Simulation summary

r2SCAN meta-GGA predicts that a C dopant on an O site neighboring an interstitial H atom (C_O–Hᵢ) in bixbyite indium sesquioxide (#206) (net spin 1 μB at charge 0 and 0 μB at charge -1) (remark: one charge is never the lowest (negative U); the carrier changes its orbital on the way; such barriers missed their lab check, and real ones can be far lower) has a classical thermal barrier for electron capture from the 1D configuration-coordinate model, starting charge state 0 of 0.21 eV and a Marcus barrier for electron capture in charge state 0 of 0.17 eV.
r2SCAN meta-GGA gives a Tc dopant on an Al site (Tc_Al) in wurtzite aluminium nitride (#186) (net spin 4 μB at charge 0 and 5 μB at charge -1, in a metastable form at charge 0) (remark: from an extrapolated curve; such barriers missed their lab check, and real ones can be far lower) a classical barrier to hole trapping by the defect in charge state -1, from configuration-coordinate curves of 1.71 eV.
DD-r2SCAN predicts that a S dopant on a C site neighboring an interstitial N atom (S_C–Nᵢ) in 4H-carborundum (#186) (on the hexagonal site of C, net spin 0 μB at charge +1 and 1 μB at charge 0, in a metastable form at charge 0) (remark: one charge is never the lowest (negative U); from an extrapolated curve; such barriers missed their lab check, and real ones can be far lower) has a classical thermal barrier for electron capture from the 1D configuration-coordinate model, starting charge state +1 of 0.00 eV and a Marcus barrier for electron capture in charge state +1 of 0.01 eV.
DD-r2SCAN gives a Sb dopant on a Hf site (Sb_Hf) in hafnium zirconate (#7) (net spin 1 μB at charge -2 and 0 μB at charge -3, in a metastable form at charge -2) (remark: one charge is never the lowest (negative U); the same atoms are lower as another defect; from an extrapolated curve; such barriers missed their lab check, and real ones can be far lower) a classical thermal barrier for electron capture from the 1D configuration-coordinate model, starting charge state -2 of 0.01 eV.
DD-r2SCAN gives a W dopant on a Hf site (W_Hf) in polar orthorhombic hafnium dioxide (#29) (net spin 2 μB at charge -2 and 1 μB at charge -3) (remark: one charge is never the lowest (negative U); such barriers missed their lab check, and real ones can be far lower) a classical thermal barrier for electron capture from the 1D configuration-coordinate model, starting charge state -2 of 0.00 eV and a Marcus barrier for electron capture in charge state -2 of 0.00 eV.
r2SCAN meta-GGA predicts that Hf on Ga's site next to a vacancy of Ga in β-Ga2O3 (C2/m) (on the Ga site with 4 O neighbours at a mean 1.84 Å and the Ga site with 4 O neighbours at a mean 1.84 Å, net spin 1 μB at charge -1 and 0 μB at charge -2, in a metastable form at charge -2) (remark: it has rearranged away from the named sites; one charge is never the lowest (negative U); the carrier moves to other atoms on the way, and a lower barrier may exist; the host also self-traps holes; such barriers missed their lab check, and real ones can be far lower) has a classical barrier to hole trapping by the defect in charge state -2, from configuration-coordinate curves of 0.27 eV and a hole capture barrier from Marcus theory (initial charge state -2) of 0.04 eV.
HSE06 hybrid DFT gives a Mg dopant on a Zn site neighboring the O vacancy (Mg_Zn–V_O) in wurtzite zinc(II) oxide (#186) (net spin 1 μB at charge +1 and 0 μB at charge 0) (remark: one charge is never the lowest (negative U); the pair isn't bound at some charges; from an extrapolated curve; such barriers missed their lab check, and real ones can be far lower) a classical barrier to hole trapping by the defect in charge state 0, from configuration-coordinate curves of 0.05 eV.
HISS gives Ge on Si's site next to interstitial Cu in diamond cubic Si (Fd-3m) (net spin 0 μB at charge +1 and 1 μB at charge 0) (remark: depends on the cell's size; from an extrapolated curve; such barriers missed their lab check, and real ones can be far lower) a classical thermal barrier for electron capture from the 1D configuration-coordinate model, starting charge state +1 of 0.24 eV.